Calculations on ordered AgSnSi0.5Ge1.5Te4 (No. 12) with GGA-PBEsol yield a density of states within about 0.4 eV of the Fermi level of 0.383 states/eV per atom and an energy of mixing from AgSnGe2Te4 and AgSnSi2Te4 in the P2/m structure of -0.473 meV/atom. Calculations on a Fe-on-Ni substitution (Fe_Ni) in MnNiN2 (manganese nickel nitride) (No. 122) (1 in 8) with LDA yield a density of states within about 0.4 eV of the Fermi level of 0.704 states/eV per atom. Calculations on the Mg-Co-Ga compound Mg2Co3Ga (No. 166) with TM yield a density of states within about 0.4 eV of the Fermi level of 0.598 states/eV per atom, a spin polarisation near the Fermi level of -37.30 % and a largest spin moment on one atom of 1.432 μB. With r²SCAN, we obtain for Ca2Co2BC (No. 74) a density of states within about 0.4 eV of the Fermi level of 0.473 states/eV per atom and an energy of mixing from CaCoC and CaCoB in the P4/nmm structure of 6.868 meV/atom. Calculations on a neutral W antisite on the Ta site (W_Ta) in Ta-W-Mo compound Ta3W4Mo (No. 146) (32-atom cell) with HSE yield a density of states within about 0.4 eV of the Fermi level of 0.593 states/eV per atom. Calculations on a neutral In self-interstitial (In_i) in Y6In2CO (No. 225) (30-atom cell) with AM05 yield a density of states within about 0.4 eV of the Fermi level of 0.489 states/eV per atom. With HSE, we obtain for an Al-on-Zn substitution (Al_Zn) (site 1 of 2) in Mg-Ti-Rh-Zn compound MgTiRh4Zn2 (No. 123) (1 in 8) a density of states within about 0.4 eV of the Fermi level of 0.271 states/eV per atom. With r2SCAN+SOC, we obtain for a Li-on-Cu substitution (Li_Cu) (site 3 of 4) in ordered Mg0.75Zn0.25Cu2 (No. 8) (1 in 24) a density of states within about 0.4 eV of the Fermi level of 0.360 states/eV per atom. Calculations on a neutral vacant Se site (Va_Se) (next to 4 In and 2 Sn) in InSn3Se4 (indium tin selenide) (No. 123) (32-atom cell) with r²SCAN yield a density of states within about 0.4 eV of the Fermi level of 0.202 states/eV per atom. With r2SCAN+D3(BJ), we obtain for a neutral vacant F site (Va_F) (2-fold site) in Rb2NaNbOF5 (No. 107) (30-atom cell) (remark: doubtful: the average over energy may be far from the value at the Fermi level itself, and can even change the other way) a density of states within about 0.4 eV of the Fermi level of 0.303 states/eV per atom. With BLYP, we obtain for InAu2Sb (indium gold antimonide) (No. 8) (remark: doubtful) a density of states within about 0.4 eV of the Fermi level of 0.352 states/eV per atom. With HSE, we obtain for Sb substituting for Bi (site 2 of 2) in BaBiO3 (P-1) (1 in 6) a density of states within about 0.4 eV of the Fermi level of 0.001 states/eV per atom. Calculations on a neutral vacant Nb site (Va_Nb) in Nb-Rh-Al compound Nb2RhAl3 (No. 194) (36-atom cell) with WC yield a density of states within about 0.4 eV of the Fermi level of 0.613 states/eV per atom. With r²SCAN, we obtain for MnPd5Si (manganese palladium silicide) (No. 123) a density of states within about 0.4 eV of the Fermi level of 0.384 states/eV per atom, a spin polarisation near the Fermi level of 6.65 % and a largest spin moment on one atom of 4.271 μB. Calculations on a neutral Zr antisite on the Hf site (Zr_Hf) in ordered Hf0.5Zr0.5Ge (No. 166) (28-atom cell) with r2SCAN+SOC yield a density of states within about 0.4 eV of the Fermi level of 0.214 states/eV per atom. With GGA-PBEsol, we obtain for the Ti-Fe-Cu compound Ti3Fe2Cu (No. 123) a density of states within about 0.4 eV of the Fermi level of 0.777 states/eV per atom. With GGA-PBEsol, we obtain for Ba2AuCu3As4 (P-4m2) a density of states within about 0.4 eV of the Fermi level of 0.362 states/eV per atom. With r²SCAN, we obtain for Zr substituting for V in V2CrB6 (P6/mmm) (1 in 12) a density of states within about 0.4 eV of the Fermi level of 0.368 states/eV per atom, a spin polarisation near the Fermi level of 0.31 % and a largest spin moment on one atom of 1.986 μB. With HSE03, we obtain for the Mg-Sc-Ru-Al compound MgSc2Ru4Al (No. 123) a density of states within about 0.4 eV of the Fermi level of 0.745 states/eV per atom. With r2SCAN+D3(BJ)-ATM, we obtain for Na substituting for Sn in NiAs-type PtSn (P63/mmc) (1 in 16) a density of states within about 0.4 eV of the Fermi level of 0.334 states/eV per atom. With r²SCAN, we obtain for Sc2Pt3IrGe4 (scandium platinum iridium germanide) (No. 21) a density of states within about 0.4 eV of the Fermi level of 0.417 states/eV per atom. With r²SCAN, we obtain for TiAl3-type VPt3 a density of states within about 0.4 eV of the Fermi level of 0.848 states/eV per atom, a spin polarisation near the Fermi level of 36.34 % and a largest spin moment on one atom of 1.326 μB. In the lab, VPt3 (phase not stated) shows an ordered moment of 1 μB (for V, 1.7 K, atomically ordered). With vdW-DF2, we obtain for Sc3Ag4Ge2 (P31m) a density of states within about 0.4 eV of the Fermi level of 0.514 states/eV per atom. Calculations on a Mo-on-Nb substitution (Mo_Nb) in Nb-Ni-Cu compound NbNi9Cu2 (No. 123) (1 in 4) with optPBE-vdW yield a density of states within about 0.4 eV of the Fermi level of 1.162 states/eV per atom, a spin polarisation near the Fermi level of -31.11 %, a net spin moment of the cell of 9.877 μB and a largest spin moment on one atom of 0.515 μB.